DFT results

With PET-OMAD-S (machine-learned potential), we obtain for the Cl_I defect in Ta2Se8I (space group I422, tetragonal) (1/4 substitution) a substitution energy of -0.29 eV. Calculations on Lu substituting for Y (site 1 of 3) in LaY3O6 (space group P3m1) (1 in 12) with DFT (r2SCAN) yield a calculated width of the largest electronic gap close to EF of 4.516 eV and a calculated energy gap between occupied and unoccupied states of 4.516 eV. With GW (G0W0 from PBE), we obtain for monoclinic Ag2CO3 a calculated band-gap energy of 1.79 eV. In the lab, Ag2CO3 (P21/m) shows a band gap of 2.5 eV (monoclinic). Calculations on the (001) facet of rock-salt YbS (space group Fm-3m, cubic) (film thickness 14.1 Å) with DFT (PBE) yield a vacuum work function of 2.64 eV.